| compound | space group | functional | result |
|---|---|---|---|
| monoclinic lithium stannate | C2/c | DFT-r2SCAN | stiffness coefficient c11 241 GPa; stiffness coefficient c12 74.6 GPa; stiffness coefficient c13 27.2 GPa; stiffness coefficient c22 234 GPa; stiffness coefficient c23 28.4 GPa; stiffness coefficient c33 176 GPa |
| InTi6Zn5 | Immm | DFT-r2SCAN | stiffness coefficient c44 102 GPa; stiffness coefficient c55 77.1 GPa; stiffness coefficient c66 103 GPa |